First-principles data

## bimolecular gas-phase insertion step SiHCl + SiBr4 → SiHBrClSiBr3
transition-state theory with Eckart tunneling on r2SCAN-D4//ωB97X-D3(BJ) results
remark: the same calculation in ωB97M-V missed its lab check on rates; may be far slower at low pressure
log₁₀[k_∞(100 °C)/(cm³ molec⁻¹ s⁻¹)]: -12.9
log₁₀[k_∞(200 °C)/(cm³ molec⁻¹ s⁻¹)]: -13.2
log₁₀[k_∞(300 °C)/(cm³ molec⁻¹ s⁻¹)]: -13.3
log₁₀[k_∞(400 °C)/(cm³ molec⁻¹ s⁻¹)]: -13.4

## gas-phase silylation reaction SiBr4 + SiHCl3 → SiBr3SiCl3 + HBr
transition-state theory with Eckart tunneling on r2SCAN-D4//ωB97X-D3(BJ) results
remark: not checked against measurements
log₁₀[k_∞(100 °C)/(cm³ molec⁻¹ s⁻¹)]: -50.2
log₁₀[k_∞(200 °C)/(cm³ molec⁻¹ s⁻¹)]: -42.7
log₁₀[k_∞(300 °C)/(cm³ molec⁻¹ s⁻¹)]: -37.8
log₁₀[k_∞(400 °C)/(cm³ molec⁻¹ s⁻¹)]: -34.3

## gas-phase conversion of SnCl2 to Sn(CH3S)Cl via protonolysis by CH3SH with release of HCl
transition-state theory with Eckart tunneling on CCSD(T)//ωB97X-D3(BJ) results
remark: the same calculation in ωB97M-V missed its lab check on rates; its basis overbinds saddles with such heavy atoms, so the barrier is probably too low
log₁₀[k_∞(100 °C)/(cm³ molec⁻¹ s⁻¹)]: -16.5
log₁₀[k_∞(200 °C)/(cm³ molec⁻¹ s⁻¹)]: -16.0
log₁₀[k_∞(300 °C)/(cm³ molec⁻¹ s⁻¹)]: -15.7
log₁₀[k_∞(400 °C)/(cm³ molec⁻¹ s⁻¹)]: -15.5

## gas-phase reaction MoO2Br2 + Si(NH2)4 → MoO2(NH2)Br + SiBr(NH2)3, second reactant: a molecular model of an amino group; surface modeled: silicon nitride
transition-state theory with Eckart tunneling on ωB97M-V//ωB97X-D3(BJ) (ωB97X-V for some structures) results
remark: not checked against measurements; the pair has a much lower bound form, so the molecule may stay on the site instead; another of the model's groups binds in the highest saddle, which may lie too low; a lower saddle may exist; overstated, as the saddle lies below the reactants
log₁₀[k_∞(100 °C)/(cm³ molec⁻¹ s⁻¹)]: -15.7
log₁₀[k_∞(200 °C)/(cm³ molec⁻¹ s⁻¹)]: -15.9
log₁₀[k_∞(300 °C)/(cm³ molec⁻¹ s⁻¹)]: -16.0
log₁₀[k_∞(400 °C)/(cm³ molec⁻¹ s⁻¹)]: -16.1

## the gas-phase ligand exchange SiHF3 + BH3 → SiH2F2 + BH2F
transition-state theory with Eckart tunneling on ωB97M-V//ωB97X-D3(BJ) results
remark: not checked against measurements
log₁₀[k_∞(100 °C)/(cm³ molec⁻¹ s⁻¹)]: -21.6
log₁₀[k_∞(200 °C)/(cm³ molec⁻¹ s⁻¹)]: -19.8
log₁₀[k_∞(300 °C)/(cm³ molec⁻¹ s⁻¹)]: -18.6
log₁₀[k_∞(400 °C)/(cm³ molec⁻¹ s⁻¹)]: -17.8

## gas-phase conversion of WOFI3 to WOI4 via protonolysis by HI with release of HF
transition-state theory with Eckart tunneling on PW6B95-D3(BJ)//ωB97X-D3(BJ) results
remark: the same calculation in ωB97M-V missed its lab check on rates
log₁₀[k_∞(100 °C)/(cm³ molec⁻¹ s⁻¹)]: -20.3
log₁₀[k_∞(200 °C)/(cm³ molec⁻¹ s⁻¹)]: -19.0
log₁₀[k_∞(300 °C)/(cm³ molec⁻¹ s⁻¹)]: -18.2
log₁₀[k_∞(400 °C)/(cm³ molec⁻¹ s⁻¹)]: -17.6

## the gas-phase abstraction Rh(EtCp)(CO)2 + Br → Rh(cyclo[C(CHCH3)CHCHCHCH])(CO)2 + HBr
transition-state theory with Eckart tunneling on PBE0-D3(BJ)//ωB97X-D3(BJ) results
remark: not checked against measurements; the pair may be trapped as a complex
log₁₀[k_∞(100 °C)/(cm³ molec⁻¹ s⁻¹)]: -9.6
log₁₀[k_∞(200 °C)/(cm³ molec⁻¹ s⁻¹)]: -9.6
log₁₀[k_∞(300 °C)/(cm³ molec⁻¹ s⁻¹)]: -9.7
log₁₀[k_∞(400 °C)/(cm³ molec⁻¹ s⁻¹)]: -9.9

## the gas-phase protolysis Ta(CH3O)2(OH)3 + H2O → Ta(CH3O)(OH)4 + CH3OH
transition-state theory with Eckart tunneling on CCSD(T)//ωB97X-D3(BJ) results
remark: the same calculation in ωB97M-V missed its lab check on rates; overstated, as the saddle lies below the reactants; its basis overbinds saddles with such heavy atoms, so the barrier is probably too low
log₁₀[k_∞(100 °C)/(cm³ molec⁻¹ s⁻¹)]: -13.5
log₁₀[k_∞(200 °C)/(cm³ molec⁻¹ s⁻¹)]: -13.5
log₁₀[k_∞(300 °C)/(cm³ molec⁻¹ s⁻¹)]: -13.5
log₁₀[k_∞(400 °C)/(cm³ molec⁻¹ s⁻¹)]: -13.4

## gas-phase conversion of Sn(CH3)4 to Sn(CH3)3(PH2) via protonolysis by PH3 with release of CH4
transition-state theory with Eckart tunneling on r2SCAN-D4//ωB97X-D3(BJ) results
remark: the same calculation in ωB97M-V missed its lab check on rates
log₁₀[k_∞(100 °C)/(cm³ molec⁻¹ s⁻¹)]: -41.1
log₁₀[k_∞(200 °C)/(cm³ molec⁻¹ s⁻¹)]: -35.2
log₁₀[k_∞(300 °C)/(cm³ molec⁻¹ s⁻¹)]: -31.3
log₁₀[k_∞(400 °C)/(cm³ molec⁻¹ s⁻¹)]: -28.4

## gas-phase protolysis MoH2(EtCp)2 + HI → MoH2(EtCp)I + EtCpH, EtCpH: 1-ethylcyclopentadiene
transition-state theory with Eckart tunneling on r2SCAN-D4//ωB97X-D3(BJ) results
remark: the same calculation in ωB97M-V missed its lab check on rates
log₁₀[k_∞(100 °C)/(cm³ molec⁻¹ s⁻¹)]: -36.4
log₁₀[k_∞(200 °C)/(cm³ molec⁻¹ s⁻¹)]: -31.6
log₁₀[k_∞(300 °C)/(cm³ molec⁻¹ s⁻¹)]: -28.5
log₁₀[k_∞(400 °C)/(cm³ molec⁻¹ s⁻¹)]: -26.2

## gas-phase conversion of SiH2Cl2 to PH2SiH2Cl via protonolysis by PH3 with release of HCl
transition-state theory with Eckart tunneling on ωB97M-V//ωB97X-D3(BJ) results
remark: this method missed its lab check on rates
log₁₀[k_∞(100 °C)/(cm³ molec⁻¹ s⁻¹)]: -35.1
log₁₀[k_∞(200 °C)/(cm³ molec⁻¹ s⁻¹)]: -30.4
log₁₀[k_∞(300 °C)/(cm³ molec⁻¹ s⁻¹)]: -27.3
log₁₀[k_∞(400 °C)/(cm³ molec⁻¹ s⁻¹)]: -25.1

## gas-phase oxygen transfer NbHCp2 + N2O → NbH(O)Cp2 + N2
transition-state theory with Eckart tunneling on ωB97M-V//ωB97X-D3(BJ) results
remark: this method missed its lab check on rates; needs a change of spin, so may be far slower; a far lower saddle may exist; overstated, as the saddle lies below the reactants
log10 k (k in cm³ molecule⁻¹ s⁻¹, 100 °C, singlet path, high-pressure limit): -9.4
log10 k (k in cm³ molecule⁻¹ s⁻¹, 200 °C, singlet path, high-pressure limit): -9.5
log10 k (k in cm³ molecule⁻¹ s⁻¹, 300 °C, singlet path, high-pressure limit): -10.0
log10 k (k in cm³ molecule⁻¹ s⁻¹, 400 °C, singlet path, high-pressure limit): -10.5

## gas-phase protolysis Pt(CH3)(NH2)(cod) + NH3 → Pt(NH2)2(cod) + CH4, cod: 1,5-cyclooctadiene
transition-state theory with Eckart tunneling on PW6B95-D3(BJ)//ωB97X-D3(BJ) results
remark: the same calculation in ωB97M-V missed its lab check on rates
log₁₀[k_∞(100 °C)/(cm³ molec⁻¹ s⁻¹)]: -39.9
log₁₀[k_∞(200 °C)/(cm³ molec⁻¹ s⁻¹)]: -34.7
log₁₀[k_∞(300 °C)/(cm³ molec⁻¹ s⁻¹)]: -31.1
log₁₀[k_∞(400 °C)/(cm³ molec⁻¹ s⁻¹)]: -28.5

## gas-phase reaction MoH2Cp2 + cyclo[NHSiH2NHSiH2] → MoH(cyclo[NSiH2NHSiH2])Cp2 + H2, second reactant: a molecular model of a silazane ring of two Si; surface modeled: silicon nitride
transition-state theory with Eckart tunneling on PBE0-D3(BJ)//ωB97X-D3(BJ) results
remark: not checked against measurements; a structure keeps a stray imaginary mode
log₁₀[k_∞(100 °C)/(cm³ molec⁻¹ s⁻¹)]: -45.7
log₁₀[k_∞(200 °C)/(cm³ molec⁻¹ s⁻¹)]: -39.2
log₁₀[k_∞(300 °C)/(cm³ molec⁻¹ s⁻¹)]: -35.0
log₁₀[k_∞(400 °C)/(cm³ molec⁻¹ s⁻¹)]: -32.0

## abstraction reaction VCl4 + H → VCl3 + HCl in the gas phase
transition-state theory with Eckart tunneling on r2SCAN-D4//ωB97X-D3(BJ) results
remark: not checked against measurements
log₁₀[k_∞(200 °C)/(cm³ molec⁻¹ s⁻¹)]: -8.9
log₁₀[k_∞(400 °C)/(cm³ molec⁻¹ s⁻¹)]: -9.0

## the gas-phase ligand exchange RhCl3 + SiH3N(CH3)2 → Rh(N(CH3)2)Cl2 + SiH3Cl
transition-state theory with Eckart tunneling on ωB97M-V//ωB97X-D3(BJ) results
remark: not checked against measurements; in ωB97M-V at 300 °C it's limited by collisions, so only an upper bound; a ground state's spin is unsure; part of the path wasn't followed, so the barrier may be higher; needs a change of spin, so may be far slower; overstated, as the saddle lies below the reactants
log10 k (k in cm³ molecule⁻¹ s⁻¹, 100 °C, singlet path, high-pressure limit): -9.5
log10 k (k in cm³ molecule⁻¹ s⁻¹, 200 °C, singlet path, high-pressure limit): -9.5
log10 k (k in cm³ molecule⁻¹ s⁻¹, 300 °C, singlet path, high-pressure limit): -9.4
log10 k (k in cm³ molecule⁻¹ s⁻¹, 400 °C, singlet path, high-pressure limit): -9.4

## gas-phase protolysis InCp + HI → InI + CpH
transition-state theory with Eckart tunneling on r2SCAN-D4//ωB97X-D3(BJ) results
remark: the same calculation in ωB97M-V missed its lab check on rates
log₁₀[k_∞(100 °C)/(cm³ molec⁻¹ s⁻¹)]: -15.4
log₁₀[k_∞(200 °C)/(cm³ molec⁻¹ s⁻¹)]: -14.9
log₁₀[k_∞(300 °C)/(cm³ molec⁻¹ s⁻¹)]: -14.5
log₁₀[k_∞(400 °C)/(cm³ molec⁻¹ s⁻¹)]: -14.2

## gas-phase silylation WH2Cp2 + SiHCl3 → WH(SiCl3)Cp2 + H2
transition-state theory with Eckart tunneling on r2SCAN-D4//ωB97X-D3(BJ) results
remark: not checked against measurements
log₁₀[k_∞(100 °C)/(cm³ molec⁻¹ s⁻¹)]: -35.9
log₁₀[k_∞(200 °C)/(cm³ molec⁻¹ s⁻¹)]: -31.3
log₁₀[k_∞(300 °C)/(cm³ molec⁻¹ s⁻¹)]: -28.3
log₁₀[k_∞(400 °C)/(cm³ molec⁻¹ s⁻¹)]: -26.1

## gas-phase conversion of MoCl2F2 to MoClF3 via protonolysis by HF with release of HCl
transition-state theory with Eckart tunneling on CCSD(T)//ωB97X-D3(BJ) results
remark: the same calculation in ωB97M-V missed its lab check on rates; its basis overbinds saddles with such heavy atoms, so the barrier is probably too low
log₁₀[k_∞(100 °C)/(cm³ molec⁻¹ s⁻¹)]: -19.7
log₁₀[k_∞(200 °C)/(cm³ molec⁻¹ s⁻¹)]: -18.3
log₁₀[k_∞(300 °C)/(cm³ molec⁻¹ s⁻¹)]: -17.3
log₁₀[k_∞(400 °C)/(cm³ molec⁻¹ s⁻¹)]: -16.7

## gas-phase silylation reaction ReF6 + Si2Cl6 → Re(SiCl3)F5 + SiCl3F
transition-state theory with Eckart tunneling on PW6B95-D3(BJ)//ωB97X-D3(BJ) results
remark: not checked against measurements; strong spin-orbit coupling is left out
log₁₀[k_∞(100 °C)/(cm³ molec⁻¹ s⁻¹)]: -45.4
log₁₀[k_∞(200 °C)/(cm³ molec⁻¹ s⁻¹)]: -39.1
log₁₀[k_∞(300 °C)/(cm³ molec⁻¹ s⁻¹)]: -34.9
log₁₀[k_∞(400 °C)/(cm³ molec⁻¹ s⁻¹)]: -32.0

## vapor-phase conversion of RhH(PF3)3 into RhH2(NH2)(PF3)3 via NH3 oxidative addition
transition-state theory with Eckart tunneling on r2SCAN-D4//ωB97X-D3(BJ) results
remark: the same calculation in ωB97M-V missed its lab check on rates; in ωB97M-V at 300 °C it's limited by the product's own Gibbs energy, so only an upper bound; a species has a lower, rearranged form; needs a change of spin, so may be far slower; may be far slower at low pressure; a path in another spin may be far faster; a species is a high-lying triplet, not what would really form
log10 k (k in cm³ molecule⁻¹ s⁻¹, 100 °C, singlet path, high-pressure limit): -43.9
log10 k (k in cm³ molecule⁻¹ s⁻¹, 200 °C, singlet path, high-pressure limit): -37.0
log10 k (k in cm³ molecule⁻¹ s⁻¹, 300 °C, singlet path, high-pressure limit): -32.4
log10 k (k in cm³ molecule⁻¹ s⁻¹, 400 °C, singlet path, high-pressure limit): -29.1

## the gas-phase ligand exchange GeH4 + Al(N(CH3)2)3 → GeH3N(CH3)2 + AlH(N(CH3)2)2
transition-state theory with Eckart tunneling on PW6B95-D3(BJ)//ωB97X-D3(BJ) results
remark: not checked against measurements
log₁₀[k_∞(100 °C)/(cm³ molec⁻¹ s⁻¹)]: -20.9
log₁₀[k_∞(200 °C)/(cm³ molec⁻¹ s⁻¹)]: -19.4
log₁₀[k_∞(300 °C)/(cm³ molec⁻¹ s⁻¹)]: -18.4
log₁₀[k_∞(400 °C)/(cm³ molec⁻¹ s⁻¹)]: -17.6

## gas-phase protolysis Sc(Me-amd)Cp2 + HI → Sc(Me-amd)CpI + CpH, Me-amd: N,N'-dimethylacetamidinate
transition-state theory with Eckart tunneling on PBE0-D3(BJ)//ωB97X-D3(BJ) results
remark: the same calculation in ωB97M-V missed its lab check on rates
log₁₀[k_∞(100 °C)/(cm³ molec⁻¹ s⁻¹)]: -17.5
log₁₀[k_∞(200 °C)/(cm³ molec⁻¹ s⁻¹)]: -16.9
log₁₀[k_∞(300 °C)/(cm³ molec⁻¹ s⁻¹)]: -16.4
log₁₀[k_∞(400 °C)/(cm³ molec⁻¹ s⁻¹)]: -16.1

## gas-phase conversion of W(OH)2F4 to W(OH)3F3 via protonolysis by H2O with release of HF
transition-state theory with Eckart tunneling on CCSD(T)//ωB97X-D3(BJ) results
remark: the same calculation in ωB97M-V missed its lab check on rates; its basis overbinds saddles with such heavy atoms, so the barrier is probably too low
log₁₀[k_∞(100 °C)/(cm³ molec⁻¹ s⁻¹)]: -22.1
log₁₀[k_∞(200 °C)/(cm³ molec⁻¹ s⁻¹)]: -20.6
log₁₀[k_∞(300 °C)/(cm³ molec⁻¹ s⁻¹)]: -19.6
log₁₀[k_∞(400 °C)/(cm³ molec⁻¹ s⁻¹)]: -19.0